DFT results

Crystal & Space group & System & Method & Remark & Result \\
\hline
Ba$_2$Bi$_2$O$_5$ & P2$_1$/c & +2.4% (001) biaxial strain, out-of-plane dimension fixed & GGA-PBE & - & ΔE vs. the undeformed cell 8.077 meV/atom; mean in-plane stress σ$_∥$ (positive = tensile) 2.849 GPa \\
NaFeO$_2$ & C2/m & under uniaxial strain of +2% in the [001] direction, other dimensions fixed & r²SCAN & doubtful & ΔE vs. the undeformed cell 2.318 meV/atom; uniaxial stress (tension positive) 3.852 GPa \\
PdNiSi$_2$ & Pmc2$_1$ & -1.6% axial strain in the [100] direction & GGA-PBEsol & doubtful & ΔE vs. the undeformed cell 1.180 meV/atom \\
wurtzite CdTe & P6$_3$mc & -1.5% axial strain in the [0001] direction & GGA-PBE & - & ΔE vs. the undeformed cell 1.422 meV/atom; uniaxial stress (tension positive) -0.745 GPa \\
YLuO$_3$ & R3c & under uniaxial strain of +1.5% in the [11-20] direction, other dimensions fixed & PBE0 & doubtful: it includes the strain energy of another functional's geometry & ΔE vs. the undeformed cell -0.957 meV/atom \\
ordered InP$_{0.75}$As$_{0.25}$ & Amm2 & [100]–[001] shear strain: +4.5% & GGA-PBE & - & ΔE vs. the undeformed cell 6.621 meV/atom; τ$_{shear}$ 1.724 GPa \\
hexagonal La2O3 & P-3m1 & +2% uniaxial strain along [11-20] & GGA-PBEsol & - & ΔE vs. the undeformed cell 1.767 meV/atom; uniaxial stress (tension positive) 1.866 GPa \\
Zr$_2$SnPtS$_8$ & C2/m & +1.2% (100) biaxial strain & GFN1-xTB (tight binding) & - & ΔE vs. the undeformed cell 1.025 meV/atom; mean in-plane stress σ$_∥$ (positive = tensile) 0.688 GPa \\
Ag6GaBi & Pmm2 & -2.25% biaxial strain in the (001) plane, other dimensions held & SevenNet-0 (machine-learned potential) & - & ΔE vs. the undeformed cell 10.29 meV/atom; mean in-plane stress σ$_∥$ (positive = tensile) -3.965 GPa \\
Hf$_2$SnSiO$_8$ & I-4m2 & +3% (100) biaxial strain & MACE-MPA-0+D3(BJ) (machine-learned potential) & - & ΔE vs. the undeformed cell 23.07 meV/atom; mean in-plane stress σ$_∥$ (positive = tensile) 9.488 GPa \\
ordered AlSb$_{0.75}$P$_{0.25}$ & P-43m & -2% (001) biaxial strain & GGA-PBEsol & - & ΔE vs. the undeformed cell 6.342 meV/atom; mean in-plane stress σ$_∥$ (positive = tensile) -1.909 GPa \\
CdSiAs$_2$ & R3m & -2.4% (0001) biaxial strain & PET-MAD-S 1.6 (machine-learned potential) & - & ΔE vs. the undeformed cell 9.091 meV/atom; mean in-plane stress σ$_∥$ (positive = tensile) -2.482 GPa \\
In$_2$Ga$_2$AlSb$_5$ & Imm2 & +3% (001) biaxial strain & PBE+D3(BJ) & doubtful & ΔE vs. the undeformed cell 11.40 meV/atom \\
MoAl$_3$ & I4/mmm & +1.6% axial strain in the [110] direction & EAM (force field) & doubtful: it relaxed to a cell whose proportions differ from the given one's by over 8% & ΔE vs. the undeformed cell 0.676 meV/atom; uniaxial stress (tension positive) 0.734 GPa \\
Zr$_4$CN$_3$ & R-3m & -2.4% (0001) biaxial strain & PET-OMat-S (machine-learned potential) & - & ΔE vs. the undeformed cell 19.62 meV/atom; mean in-plane stress σ$_∥$ (positive = tensile) -10.93 GPa \\
CaPbTi$_2$O$_6$ & P4mm & -2.4% axial strain in the [110] direction & PET-OMAD-S (machine-learned potential) & - & ΔE vs. the undeformed cell 3.539 meV/atom; uniaxial stress (tension positive) -3.459 GPa \\
AuITe₂ & Pmma, orthorhombic & under +1.5% shear between [010] and [100] & GGA-PBEsol & - & ΔE vs. the undeformed cell 0.125 meV/atom; τ$_{shear}$ 0.088 GPa \\
wurtzite CdS & P63mc & +1.2% biaxial strain in the (0001) plane & GGA-PBEsol & - & ΔE vs. the undeformed cell 1.794 meV/atom; mean in-plane stress σ$_∥$ (positive = tensile) 1.123 GPa \\
51R-SiC & - & +1% (0001) biaxial strain & EDIP (force field) & - & ΔE vs. the undeformed cell 3.245 meV/atom; mean in-plane stress σ$_∥$ (positive = tensile) 4.938 GPa \\
PbSnSeTe & P4/mmm & +2.4% (001) biaxial strain & PET-OMat-S (machine-learned potential) & - & ΔE vs. the undeformed cell 11.72 meV/atom; mean in-plane stress σ$_∥$ (positive = tensile) 2.314 GPa \\
ferroelectric NaNO$_2$ & - & -1% axial strain in the [010] direction & PBE+D3 & - & ΔE vs. the undeformed cell 0.282 meV/atom; uniaxial stress (tension positive) -0.533 GPa \\
ordered GeS$_{0.5}$Te$_{0.5}$ & R3m & +0.5% (10-10) biaxial strain & GGA-PBE & - & ΔE vs. the undeformed cell 0.216 meV/atom; mean in-plane stress σ$_∥$ (positive = tensile) 0.276 GPa \\
β-quartz SiO$_2$ & - & +2.4% (10-10) biaxial strain & optB88-vdW & - & ΔE vs. the undeformed cell 9.140 meV/atom; mean in-plane stress σ$_∥$ (positive = tensile) 4.285 GPa \\
CdCoO$_2$ & R-3m & -2.4% (11-20) biaxial strain & MACE-MPA-0 (machine-learned potential) & - & ΔE vs. the undeformed cell 10.91 meV/atom; mean in-plane stress σ$_∥$ (positive = tensile) -6.158 GPa \\